| formula | symmetry | method | mean Bader charge (Sc) [e] | mean Bader charge (Ru) [e] | mean Bader charge (In) [e] | mean Bader charge (Sn) [e] |
|---|---|---|---|---|---|---|
| hexagonal Sn2In3RuSc3 | P-62m | r2SCAN meta-GGA | 1.51 | -1.45 | -0.06 | -1.44 |